| formula | space group | case | functional | remark | result |
|---|---|---|---|---|---|
| Sc8RuPtPd4Zn2 | C2/m, #12 | - | r2SCAN meta-GGA | - | energy of formation -0.84 eV per atom |
| (11-20) MgPbF6 surface | R-3, #148 | 8.0 Å thick film | r2SCAN meta-GGA | - | electron affinity 6.39 eV |
| TiTaSn4 | I4/mcm, #140 | vanadium-on-Ta substitution, 1/4 substitution | HSE06 hybrid DFT | - | density of states within about 0.4 eV of the Fermi level 0.417 states/eV per atom |
| BaPd2Sb2 | - | (100) slab, ~7 Å thick, outermost Pd replaced by Ni | HSEsol | - | calculated band gap 0.00 eV |
| (100) Zn2In3 surface | P4/mbm, #127 | 14.4 Å thick film | DFT (PBEsol) | - | work function 4.10 eV |
| (110) YRhSb surface | F-43m, #216 | 6.9 Å thick film | AM05 | doubtful: it includes the strain energy of another functional's geometry | surface energy 1.23 J/m² |
| L10 AuCu | P4/mmm | Ga substituting for Cu, 1 in 16 | DFT (PBEsol) | doubtful: it relaxed to a cell whose proportions differ from the given one's by over 8% | substitution energy -0.31 eV |
| CrRh3 | Pm-3m, #221 | Pt-on-Rh substitution, doped with 4.17% platinum | r2SCAN meta-GGA | - | density of states within about 0.4 eV of the Fermi level 1.012 states/eV per atom; spin polarisation near the Fermi level 23.88 %; net spin moment of the cell 13.28 μB; largest spin moment on one atom 2.808 μB |
| (110) Pb3SnS2Se2 surface | P4/mmm, #123 | 8.9 Å thick film | r2SCAN meta-GGA | - | electron affinity 3.53 eV |
| La3Y2Sn3 | P63/mcm, #193 | Bi-on-Sn substitution, 1/12 substitution | vdW-DF2 | - | density of states within about 0.4 eV of the Fermi level 1.010 states/eV per atom |
| In2AlAs3 | P63mc, #186 | Sn-on-In substitution (site 1 of 2), 1/16 substitution | SevenNet-0 (machine-learned potential) | - | substitution energy 0.43 eV |
| BaSrCdAs2 | Cmc21 | (110) surface, 8.7 Å film | r2SCAN meta-GGA | - | calculated band gap 1.02 eV |
| SrGa2O4 (strontium gallate) | I-42d, #122 | neutral Sr vacancy defect, simulation box of 28 atoms | r2SCAN meta-GGA | - | net spin moment of the cell 2 μB; largest spin moment on one atom 0.182 μB |
| RbUAuTe3 | Cmcm | - | DFT-LDA | doubtful: it includes the strain energy of another functional's geometry | energy of formation -0.59 eV per atom |
| AlB2N2P | P3m1, #156 | C-on-P substitution (3-fold site), doped with 12.5% carbon | r2SCAN+rVV10 | - | lattice constant a 2.647 Å; lattice constant c 20.34 Å; mean distance from the doped site to its 3 nearest neighbours 1.493 Å; change in volume per atom -0.864 % |
| HfAuN | I4/mmm | - | DFT (PBEsol) | - | energy of formation -1.12 eV per atom |